| Compound | Functional | Remark | Cahill-Pohl minimum thermal conductivity at 300 K [W/(m K)] | Cahill-Pohl minimum thermal conductivity at high temperature [W/(m K)] | Longitudinal speed of sound [km/s] | Transverse speed of sound [km/s] |
|---|---|---|---|---|---|---|
| a-SiC:H (77 at.% Si, 15 at.% C and 8 at.% H, 2.190 g/cm3) | r2SCAN+rVV10 | a learned potential made the glass | 1.1 | 1.4 | 7.49 | 4.58 |
| a-SiCN:H (17 at.% Si, 45 at.% C, 23 at.% N and 15 at.% H, 3.127 g/cm3) | r2SCAN+rVV10 | a learned potential made the glass; the glass is under strong stress; the alloy has partly unmixed | 1.9 | 3.9 | 12.2 | 6.90 |